First-principles data

Q: What does rev-vdW-DF2//r2SCAN+rVV10 give for the reaction Mo(cht)(CO)2* + H2 → MoH(cht)(CO)2* + H* (with that H on an atom that held the fragment, with further changes of bonds) on a-HfO2:OH (6.7 per nm²) with Mo(cht)(CO)2* from the Mo(cht)(CO)3 → Mo(cht)(CO)2* + CO step (slab cell with a surface area of 1.19 nm²) (remark: not checked against measurements; one patch of a glass that a learned potential made; other bonds change too; the precursor's own reaction is doubtful; the reference surface relaxed to a lower form; the saddle may be that of another motion; the surface rearranged as it relaxed)?
A: The Ea from the adsorbed state is 0.88 eV and the apparent barrier (transition state vs. separated reactants) is 0.78 eV.

Q: What does r2SCAN+rVV10 give for the reaction LaCp3 → C15H14La* + H* (by C-H scission, on the surface's metal atoms; LaCp3 = tris(cyclopentadienyl)lanthanum) on TiN (100), bare (slab cell with a surface area of 1.16 nm²) (remark: this method missed its lab check on barriers)?
A: The Ea from the adsorbed state is 1.18 eV and the apparent barrier (transition state vs. separated reactants) is -0.13 eV.

Task: estimate the rev-vdW-DF2//r2SCAN+rVV10 result for the reaction C2H5S2* → C2H5S* + S* at a full inhibitor layer of 1,2-ethanedithiol (bound by ethanedithiol → C2H5S2* + ½ H2; 3.4 per nm²) on W(110) (clean surface) (slab cell with a surface area of 1.48 nm²) (remark: r2SCAN+rVV10 missed its lab check on layers' densities and losses).
Answer: activation barrier 0.21 eV

Task: estimate the HSE06-D3(BJ)//r2SCAN+rVV10 result for the reaction Mo(PhEt)(PhEt·H)* + H2 → MoH(PhEt)(PhEt·H)* + H* (with that H on an atom that held the fragment, and then MoC16H22 leaves to the gas) on a-SiO2 (4.1 OH/nm²) bearing O-Mo(PhEt)(PhEt·H)* formed by O-H* + Mo(PhEt)2 → O-Mo(PhEt)(PhEt·H)* (slab cell with a surface area of 1.45 nm²) (remark: not checked against measurements; a lower path may exist; an approximate top, which may be no true saddle; one patch of a glass that a learned potential made; the precursor's own reaction is doubtful; the saddle covers only part of the step; the slab has a lower form).
Answer: Ea from the adsorbed state 0.95 eV and apparent barrier (transition state vs. separated reactants) 0.85 eV

Q: What does r2SCAN+rVV10 give for the reaction O-H* + MoO2Cl2 → O-MoO2Cl* + HCl at a full inhibitor layer of pyridine (bound by pyridine → C5H4N* + H*; 2.0 per nm²) on amorphous MoO3 with 4.1 OH per nm² (a model of molybdenum's native oxide) (1.46 nm² cell) (remark: not checked against measurements; a structure isn't fully relaxed; from a constrained structure, not a true saddle; its electronic state is in doubt; one patch of a glass that a learned potential made)?
A: The Ea from the adsorbed state is 0.94 eV.

Task: estimate the optB88-vdW//r2SCAN+rVV10 result for the reaction MoOCl4 → MoCl4* + O* on Ru(10-10) (clean surface) (slab cell with a surface area of 0.92 nm²) (remark: r2SCAN+rVV10 missed its lab check on barriers; a bond of the adsorbed molecule is much longer than in the gas; a higher saddle may lie on the way; its electronic state is in doubt; r2SCAN+rVV10's magnetism here may be an artefact).
Answer: Ea from the adsorbed state 0.57 eV

Q: What does r2SCAN+rVV10 give for the reaction ZnEt2 → ZnEt* + Et* (ZnEt2 = diethylzinc) on amorphous Al2O3 with 7.2 OH per nm² (1.11 nm² cell) (remark: this method missed its lab check on barriers; an approximate top, which may be no true saddle; one patch of a glass that a learned potential made; other bonds change too; the slab has a lower form)?
A: The Ea from the adsorbed state is 1.02 eV and the apparent barrier (transition state vs. separated reactants) is -0.09 eV.

Task: estimate the rev-vdW-DF2//r2SCAN+rVV10 result for the reaction C5H9O2* → C4H9* + CO2 at a full inhibitor layer of pivalic acid (bound by tBuCOOH → C5H9O2* + ½ H2; 3.4 per nm²) on bare Cu(111) (1.48 nm² cell) (remark: r2SCAN+rVV10 missed its lab check on layers' densities and losses).
Answer: activation barrier 2.78 eV and reaction energy ΔE, products fully separated 1.17 eV